Computed values

Compound & Symmetry & System & Method & Remark & Result \\
\hline
hydrogenated amorphous silicon (a-Si:H) containing 10% hydrogen (H12Si108 supercell) & - & one CO2 molecule, at rest in the lowest-energy site of one cell, centered 2.36 Å from the nearest atom of the pristine glass, shortest contact O–H 2.32 Å & r2SCAN+rVV10 & a learned potential made the glass; for the intact gas, which may also react with the glass & molecular Bader charge -0.08 e; max. bond length (molecule) 1.171 Å; maximum host-atom displacement 0.24 Å; host strain energy 0.06 eV \\
first transition state in the aqueous cleavage of the B-O bond of B(OH)2-OPO(OH)2 (a cluster model of borophosphosilicate glass) by HF & - & 3 further explicit waters, etchant at 1 mol/L, associative path; at this point: B-F forms and H transfer & B3LYP-D4/C-PCM & - & r(B–O_leaving) 1.424 Å; imaginary frequency magnitude 244 1/cm; B···F distance for the bond being formed 2.034 Å; angle of the bond being formed to the leaving-group bond 95 ° \\
interstitially incorporated Al in amorphous SrTiO3 & - & charge state +3, averaged over cells & DFT-r2SCAN & not checked against measurements; a learned potential made the glass; a lower path may be missing & ΔE‡ for 10 Å migration from the lowest-energy site 2.93 eV \\
the gas-phase dissociation ZrF4(NHMe2) → ZrF4 + HNMe2 & - & - & B2GP-PLYP-D3(BJ)//ωB97X-D3(BJ) & not checked against measurements & bond dissociation energy at 0 K 1.21 eV \\
Cu(111) (clean surface) & - & isopropoxodimethylaluminium adsorbed, supercell area of 0.88 nm² & r2SCAN+rVV10 & - & ΔE_ads for the molecularly adsorbed state (negative = stable) -1.56 eV \\
a 2-atom Au cluster on Si(111), with one H on each top Si atom & - & lowest form found, including any reaction with the surface & DFT-PBEsol & the same calculation in r2SCAN+rVV10 missed its lab check; it reacts with the surface, and a lower structure may well be missing & energy per atom to break the cluster up completely into isolated adatoms on the surface 1.21 eV; formation energy per metal atom (reference: bulk metal) 1.02 eV; per-atom atomisation energy of the adsorbed cluster into gas-phase atoms, leaving the clean slab 2.71 eV \\
non-crystalline In–Ga–Zn oxide with [In]:[Ga]:[Zn] = 3:2:1 & - & Ga atom (bonded to 5 O; to 6 O without the defect; 2.83 Å from the defect) at interstitial H (charge -1; as H on metal; nearest metals Ga at 1.8 Å, In at 2.0 Å, Zn at 2.4 Å, In at 2.5 Å and Ga at 2.8 Å) & DFT-r2SCAN & not checked against measurements; a learned potential made the glass; usually not the lowest form at this charge; includes a lasting rearrangement of the glass; without the cell's charged background, about 0.2 eV higher per unit of positive charge; with the core hole its sign may differ & Ga 1s binding energy shift in the initial-state approximation, relative to the Ga mean in the pristine film 0.04 eV; ΔE_B(Ga 1s, initial state) with respect to the same site in the defect-free cell 0.31 eV \\
gas-phase dissociative electron attachment e⁻ + SnHEt2 → SnHEt + C2H5⁻ & - & - & B2GP-PLYP-D3(BJ)//ωB97X-D3(BJ) & not checked against measurements & thermochemical threshold E_th(0 K) 1.83 eV \\
gas-phase formation of MoO(C2H5)Cl3 and Zn(C2H5)Cl from MoOCl4 and Zn(C2H5)2 via ligand exchange & - & - & PBE0-D3(BJ)//ωB97X-D3(BJ) & not checked against measurements & Δ_rH(298 K) -91.6 kJ mol⁻¹ \\
organosilicate glass (SiCOH) with CH3/Si = 2/3 (Si27C18O45H54 model) & - & reaction Si-O + H2 → Si-H + H-O of one molecule with one Si-O bond, at the saddle point, single site chosen for low TS energy (bond length 1.63 Å, attacked Si bound to 3 O and 1 C, leaving O bound to 2 Si at 134° to the reacting bond) & r2SCAN+rVV10 & the glass is a bond-switching model & Bader charge on the attacked Si atom 3.07 e; leaving O Bader charge -1.54 e; Bader charge of the molecule-derived attacking H -0.62 e; Bader charge q(H) of the transferred atom 0.57 e \\
Ni2Si & Pnma & - & DFT-r2SCAN & - & bulk N(E_F) 0.499 states/(eV atom) \\
vacant O site near the boundary between non-crystalline HfO2 and non-crystalline InGaZn4O7 & - & 4.0 Å from interface 1 in a-InGaZn4O7, coordinated by 1 In and 3 Zn & TASK & one site in one model; shallow levels aren't counted; a nearby site is lower; a lower state of another sort isn't counted; a lower structure may be missing & thermodynamically stable charge state with E_F at the valence band maximum of amorphous InGaZn4O7 2 e; stable defect charge for the Fermi level at the bottom of the conduction band of amorphous InGaZn4O7 0.00 e \\
low-density amorphous InGaZnO4 (5.24 g/cm³) & - & In atom (bonded to 5 O; to 6 O without the defect; 2.49 Å from the defect) at an O vacancy (charge 0; the missing O was bonded to 2 In, 1 Ga and 1 Zn; nearest metals Ga at 1.6 Å, Zn at 1.7 Å, In at 2.5 Å, In at 3.2 Å and Ga at 3.8 Å) & DFT-r2SCAN & not checked against measurements; a learned potential made the glass; with the core hole its sign may differ & In 1s binding energy shift in the initial-state approximation, relative to the In mean in the pristine film 0.41 eV; ΔE_B(In 1s, initial state) with respect to the same site in the defect-free cell -0.01 eV \\
O-substituted N site in an a-Ta2O5 layer stack contacted by TiN(001) electrodes & - & located in the electrode at a distance of 4.2 Å from interface #1, CN = 6 (Ti), areal concentration 8.6×10¹³ cm⁻² & LAK & one site in one model & Bader charge of the O atom -1.48 e \\
V_O filled by two H in amorphous In-Ga-O, In:Ga = 1:5 & - & - & DD-PBE0 & a learned potential made the glass; not checked against measurements & spread (1σ) over sites in the smallest single-hop diffusion barrier of H among the cations, charge state 0 0.38 eV; SD across sites of the lowest single-hop E_a (2 M–H → M–H + OH, charge state 0) 0.34 eV; between-site standard deviation of the lowest one-step barrier height ΔE‡ for converting a pair of M–H species to H2 (net charge 0) 0.30 eV \\
amorphous HfO2 with 6.7 OH/nm² & - & reaction [CH3S]* + Hf(NMe2)4 → NMe2* + [CH3S]Hf(NMe2)3 (Hf(NMe2)4 = tetrakis(dimethylamido)hafnium) at a full inhibitor layer of methanethiol (bound by MeSH + OH* → CH3S* + H2O; 3.3 per nm²), supercell area of 1.19 nm² & optB88-vdW//r2SCAN+rVV10 & not checked against measurements; from a constrained structure, not a true saddle; one patch of a glass that a learned potential made; the products lie above the transition state & E_TS relative to the separated reactants -0.58 eV \\
bare Mo(110) & - & C atom (bonded to 3 H and C) of intact adsorbed Si(nPr)Cl3, coverage 0.89 per nm² & RPBE ΔSCF on r2SCAN+rVV10 geometries & not checked against measurements; at best metastable, as a reacted form is lower & core-level C 1s binding-energy shift (relative to C bonded to 3 H and C in gaseous Si(nPr)Cl3, after adding the adsorbate-free surface's work function) -1.41 eV \\
one phosphorus atom incorporated on the titanium sublattice of Al3Ti at 1.3 Å below the aluminum-terminated (110) face & - & P does not stay on-site when relaxed & r2SCAN+rVV10 on rescaled rev-vdW-DF2 geometries & the same calculation in rev-vdW-DF2 missed its lab check on pure metals & formation energy of substitutional P at the Ti site relative to PH3(g) − 3/2 H2(g) and Ti(s) 2.00 eV; energy of segregation from the corresponding site 4.0 Å deep to this site (negative if favorable) 0.17 eV \\
fluorinated α-Al2O3(0001), with 15.3 bridging F per nm² & - & etch step *AlF3 + HCl(g) → *AlF3-Cl + H (on 1 O) (HCl splitting its H-Cl bond), cell area 1.37 nm² & rev-vdW-DF2//r2SCAN+rVV10 & not checked against measurements; a lower path may exist; a surface atom is also pulled from its site & activation barrier relative to the adsorbed state 4.47 eV; transition state energy with respect to the separated reactants 4.34 eV; overall activation barrier (maximum energy increase from any state to a subsequent one) 4.47 eV \\
bare TiN(100) & - & reaction [C2H5O]* + HfCl4 → Cl* + [C2H5O]HfCl3 at a full inhibitor layer of ethanol (bound by EtOH → C2H5O* + ½ H2; 6.7 per nm²), 1.78 nm² cell, gas at 10 Pa & transition-state theory on r2SCAN+rVV10 & not checked against measurements; from a constrained structure, not a true saddle; in the adsorbed product the ligand only bridges to the surface; the constraint may raise the top; with estimated vibrations & base-10 logarithm of the per-site net rate in s⁻¹ at 150 °C, assuming no competing reactions -15.6; base-10 logarithm of the per-site net rate in s⁻¹ at 250 °C, assuming no competing reactions -12.7; base-10 logarithm of the per-site net rate in s⁻¹ at 350 °C, assuming no competing reactions -10.6 \\
C & Fd-3m & Mn on C's site, in its lowest form at each charge & DFT-HSE06 & - & diagonal component of the isotropic elastic dipole tensor, P_11 = P_22 = P_33 (charge state -1, E_F at VBM, positive for lattice expansion) 26.3 eV \\
oxygen-vacancy–nitrogen complex near the interface of an amorphous Al2O3 film on amorphous InGa3Zn2O8 & - & 2.6 Å deep in a-InGa3Zn2O8, measured from interface 1 & DFT-HSE06 & one site in one model; includes a wider rearrangement of the stack; this method missed its lab check & (+2/+1) charge transition level above the a-InGa3Zn2O8 VBM 1.22 eV \\
the reaction CH3NH* → CH2NH* + H* on Ni(111) & - & - & optB88-vdW//rev-vdW-DF2 & the same calculation in rev-vdW-DF2 missed its lab check & energy barrier for the surface reaction from the adsorbed initial state 0.79 eV \\
W(110) (clean surface) & - & inhibitor layer of trimethoxy(phenyl)silane (bound by SiPh(OMe)3 → SiC9H13O3* + ½ H2), supercell area of 1.48 nm² & optB88-vdW//r2SCAN+rVV10 & r2SCAN+rVV10 missed its lab check on layers' densities and losses & reaction energy per added molecule from 0 to 0.7 per nm² -3.15 eV \\